Computed values

Compound & System & Functional & Remark & Result \\
\hline
single Ir atom on Se-deficient freestanding monolayer 1H-WSe2, one Se atom removed from the top surface & where it lands from above & r²SCAN+rVV10 & this method missed its lab check & height above the sheet's mid-plane 1.60 Å \\
single Cu atom on freestanding monolayer 1H-WSe2 with an O_Se substitutional defect in the upper face & at the transition state for passing through & r²SCAN+rVV10 & - & height above the sheet's mid-plane 0.99 Å; Bader charge of Cu 0.10 e; Hirshfeld moment of Cu 0.00 μB; net spin moment 1 μB; shortest Cu-Se distance 2.21 Å; shortest Cu-W distance 2.50 Å \\
single Co atom on freestanding GaS monolayer with one S vacancy in the top S layer & at the transition state for passing through & r²SCAN+rVV10 & - & height above the sheet's mid-plane -1.47 Å; Bader charge of Co 0.30 e; Hirshfeld moment of Co 1.16 μB; net spin moment 1 μB; shortest Co-Ga distance 2.29 Å; shortest Co-S distance 2.30 Å \\
single Ga atom on S-deficient freestanding monolayer 1H-WS2, one S atom removed from the top surface & at the transition state for passing through & r²SCAN+rVV10 & - & height above the sheet's mid-plane -0.64 Å; Bader charge of Ga 0.41 e; Hirshfeld moment of Ga 0.02 μB; net spin moment 1 μB; shortest Ga-S distance 2.14 Å; shortest Ga-W distance 2.32 Å \\
single Zn atom on free-standing ML 1H-MoS2 with an in-plane S divacancy, both vacancies in the top face at adjacent sites & where it lands from above & r²SCAN+rVV10 & this method missed its lab check & height above the sheet's mid-plane 1.81 Å \\
one Ni atom on free-standing monolayer 1H-WSe2 with two neighbouring Se vacancies in the upper face & where it lands from above & r²SCAN+rVV10 & this method missed its lab check & height above the sheet's mid-plane 1.62 Å \\
single Ni atom on freestanding GaSe monolayer with one Se vacancy in the top Se layer & where it lands from below & r²SCAN+rVV10 & this method missed its lab check & height above the sheet's mid-plane -1.94 Å \\
Rh adatom on free-standing 1L 1H-MoS2 with a V_Mo + 3V_S defect complex of adjacent sites, cut from the upper face & where it lands from below & r²SCAN+rVV10 & this method missed its lab check & height above the sheet's mid-plane -0.38 Å \\
one Ir atom on free-standing monolayer 1H-MoS2 with a vacancy of one Mo and three of its S neighbours (cut from the upper face) & at the transition state for passing through & r²SCAN+rVV10 & the top is a crossing of two electronic states & height above the sheet's mid-plane -0.12 Å; Bader charge of Ir -0.14 e; shortest Ir-S distance 2.28 Å; shortest Ir-Mo distance 2.94 Å; deformation energy of the sheet 1.57 eV \\
one Xe atom on free-standing monolayer h-BN with a ten-atom hole (two fused rings) whose 8 rim atoms each carry one H & the relaxed defect's two sides differ, and one is called the upper, at the transition state for passing through & r²SCAN+rVV10 & - & height above the sheet's mid-plane 0.20 Å; lateral distance from the defect's centre 0.11 Å; Bader charge of Xe 0.03 e; shortest distance from the guest Xe to the sheet's H 2.75 Å; widening of the opening (mean in-plane move of the nearest atoms away from the guest) 0.11 Å; largest displacement of an atom of the sheet 1.70 Å \\
one W atom on free-standing monolayer 1H-MoS2 with one S vacancy in the upper face, at 4% biaxial tension & where it lands from below & r²SCAN+rVV10 & this method missed its lab check & height above the sheet's mid-plane -1.12 Å \\
one Ru atom on free-standing monolayer 1H-MoS2 with a vacancy of one Mo and three of its S neighbours (cut from the upper face) & where it lands from below & r²SCAN+rVV10 & this method missed its lab check & height above the sheet's mid-plane -0.76 Å \\